| Crystal | Symmetry | System | Functional | Remark | Result |
|---|---|---|---|---|---|
| monoclinic AsCu₂F | P2₁, no. 4 | - | r2SCAN+rVV10 | - | formation energy -0.7 eV per atom |
| monoclinic CaNNa₂₁O₃₇Zr₁₂ | Pm, no. 6 | - | DFT-HSE06 | - | magnetic moment 0.0 μB per atom |
| monoclinic GaGdO₂ | P2/m, no. 10 | - | DFT-r2SCAN | the magnetic order is undecided | magnetic moment 0.0 μB per atom |
| tetragonal Ag₂GeMn₄Te₃ (101) surface | P4̄m2, no. 115 | - | r2SCAN+rVV10 | - | surface energy 0.5 J/m² |
| monoclinic MoNi₂P₃Zn | Pm, no. 6 | - | r2SCAN+rVV10 | - | volume 13 Å³ per atom |
| PtCdIn2 | Cmcm | (010) surface | DFT-r2SCAN | - | surface energy 0.6 J/m² |
| cubic Cs₄SiTe₄ | P4̄3m, no. 215 | - | DFT-r2SCAN | - | formation energy -1.0 eV per atom |
| Hf4GaSb3 | R3 | - | DFT-r2SCAN | - | formation energy -0.5 eV per atom |
| triclinic InO₅RhTi | P1, no. 1 | - | DFT-r2SCAN | - | density 6.51 g/cm³; energy above competing phases 103 meV/atom; cohesive energy 5.34 eV/atom |
| orthorhombic FeMn₂NaO₄ | Pmn2₁, no. 31 | - | r2SCAN+U | - | gain of the lowest order found, collinear or not, over the try's own 0.0 meV per magnetic atom; gain of a non-collinear order with the crystal held 0.0 meV per magnetic atom; gain of a non-collinear order over the lowest collinear one 0.0 meV per magnetic atom; gain of a non-coplanar order over the lowest flat or collinear one 0.0 meV per magnetic atom; lead of the lowest order, collinear or not, over parallel spins 197 meV per magnetic atom; magnetisation with spins free to turn 0.55 T |
| triclinic AgBr₃Ge | P1, no. 1 | - | r2SCAN+rVV10 | - | shear modulus 7 GPa; Young's modulus 19 GPa |
| cubic C₃Mn₄N | P4̄3m, no. 215 | - | DFT-r2SCAN | - | formation energy 0.2 eV per atom |
| triclinic Bi₄O₇ | P1̄, no. 2 | - | G0W0@r2SCAN (with r2SCAN's spin-orbit coupling added) | - | theoretical least direct gap by G0W0 with spin-orbit coupling 2.48 eV; theoretical excess of the least direct gap over the band gap by G0W0 with spin-orbit coupling 0.15 eV |
| cubic CuIrTi₆ | F4₁32, no. 210 | - | DFT-r2SCAN | - | volume 16 Å³ per atom |
| TiGaSn | I4/mmm | - | DFT-r2SCAN | - | volume 19 Å³ per atom |
| monoclinic tin(II) chloride phosphate | P2₁, no. 4 | - | r2SCAN+rVV10 | - | magnetic moment 0.0 μB per atom |
| cubic HNi₃Sc | Pm3̄m, no. 221 | - | DFT-r2SCAN | - | shear modulus 78 GPa; Young's modulus 202 GPa |
| AgInZrTe4 | Pnma | - | r2SCAN+rVV10 | - | theoretical least direct gap 0.74 eV |
| hexagonal La₅OSi₃ | P6₃/mcm, no. 193 | - | DFT-r2SCAN | - | formation energy -1.3 eV per atom |
| monoclinic O₅Pd₂S | P2/m, no. 10 | - | r2SCAN+rVV10 | - | density 5.48 g/cm³; energy above competing phases 24 meV/atom; cohesive energy 4.23 eV/atom; states at Fermi level 0.05 per eV per atom |
| tetragonal Be₇C₂N₂ | P4̄m2, no. 115 | - | DFT-HSE06 | - | theoretical least direct gap 2.77 eV |
| tetragonal FeGe₃Mn₃ | P4/nmm, no. 129 | - | DFT-r2SCAN | - | density 6.93 g/cm³; energy above competing phases 157 meV/atom; cohesive energy 3.72 eV/atom; states at Fermi level 0.62 per eV per atom |
| orthorhombic BN₅Zr₃ | Pmmm, no. 47 | - | DFT-r2SCAN | - | magnetic moment 0.0 μB per atom |
| rhombohedral MgO₆Sc₂Zr | R3, no. 146 | - | DFT-r2SCAN | - | density 4.30 g/cm³; energy above competing phases 52 meV/atom; cohesive energy 6.84 eV/atom |